formula; case; theory; remark; result
bare β-Si3N4(10-10); "surface N atom (bonded to 4 Si; 1.9 Å below the adsorbate-free surface's top heavy atom) beside intact adsorbed acetic acid, coverage 0.76 per nm²"; r2SCAN ΔSCF on r2SCAN+rVV10 geometries; "its lab check passed, but had no case like this; at best metastable, as a reacted form is lower; a bond of the surface opens"; "core-level N 1s binding energy (from the vacuum level of the adsorbate-free surface, calibrated to one measured line) 404.30 eV; core-level N 1s binding-energy shift (relative to the substrate's own line) 0.79 eV; initial-state part of the N 1s shift (relative to the substrate's own line) 1.24 eV; final-state (screening) part of the N 1s shift (relative to the substrate's own line) -0.45 eV"
α-cristobalite SiO2(101) with 4.9 single silanols per nm²; "N atom (in CuH3N2; bonded to H, N and Cu) of the adsorbed product of the step O-Cu(hfac)* + N2H4 → O-Cu(NHNH2)* + Hhfac (earlier: Cu(hfac)2 binds at O-H and loses hfac as Hhfac), coverage 0.61 per nm²"; PBEsol ΔSCF on r2SCAN+rVV10 geometries; "its lab check passed, but had no case like this; the product may have lower forms; less sure, as electrons probably drifted into a level that the hole pulls down; about the mean of a spin-split line"; core-level N 1s binding energy (from the vacuum level of the adsorbate-free surface, calibrated to one measured line) 405.98 eV
fluorine-terminated m-HfO₂(001) with a bridging F density of 7.6 nm⁻²; N atom (bonded to 2 C and Hf) of intact adsorbed HfCp(NMe2)3, adsorbed at a surface density of 0.95 × 10¹⁴ per cm²; r2SCAN ΔSCF on r2SCAN+rVV10 geometries; "its lab check passed, but had no case like this; one of several forms of this termination; the surface is metastable, as it has a lower form"; core-level N 1s binding energy (from the vacuum level of the adsorbate-free surface, calibrated to one measured line) 403.38 eV
TiN(111) with a full NH adlayer extending the nitrogen sublattice; "surface N atom (bonded to H and 3 Ti, and to Si of the adsorbate; donating an H bond to I; 0.2 Å above the adsorbate-free surface's top heavy atom; one of 2 alike) beside reacted SiH2I2 (split into SiH2 (on N) and 2 × I (with no bond to the surface)), adsorbed at a surface density of 1.08 × 10¹⁴ per cm²"; r2SCAN ΔSCF on r2SCAN+rVV10 geometries; "its lab check passed, but had no case like this; an idealized termination; other products may be lower"; "core-level N 1s binding energy (from the Fermi level, calibrated to one measured line) 397.36 eV; core-level N 1s binding-energy shift (relative to the substrate's own line) 0.14 eV; initial-state part of the N 1s shift (relative to the substrate's own line) -0.59 eV; final-state (screening) part of the N 1s shift (relative to the substrate's own line) 0.73 eV"